Simulation summary

PET-OMat-S (machine-learned potential) predicts that Co$_{3}$Hf$_{2}$Si$_{4}$ (No. 164) (remark: without LO-TO splitting) has a highest zone-center phonon frequency of 332 cm-1.

DFT-PBEsol gives indium fluoride (No. 167) ((0001) plane strained biaxially by -0.75%) (remark: without LO-TO splitting) a highest zone-center phonon frequency of 580 cm-1.

PET-OMat-S (machine-learned potential) predicts that HfPd2NiGe2 (P-4m2) (remark: without LO-TO splitting) has a highest zone-center phonon frequency of 194 cm-1.

PET-OMAD-S (machine-learned potential) gives PbHg3SSe3 (P3m1) (remark: without LO-TO splitting) a highest zone-center phonon frequency of 188 cm-1.

SevenNet-l3i5 (machine-learned potential) gives Ga$_{2}$MoTi$_{3}$ (No. 65) (remark: without LO-TO splitting) a highest zone-center phonon frequency of 262 cm-1.

PET-OMAD-S (machine-learned potential) predicts that Sb$_{2}$SiZn (No. 33) (remark: without LO-TO splitting) has a highest zone-center phonon frequency of 342 cm-1.

PET-OMat-S (machine-learned potential) gives β-MnNi (remark: without LO-TO splitting) a highest zone-center phonon frequency of 243 cm-1.

AM05 gives B2 AgLi (remark: without LO-TO splitting) a highest zone-center phonon frequency of 341 cm-1.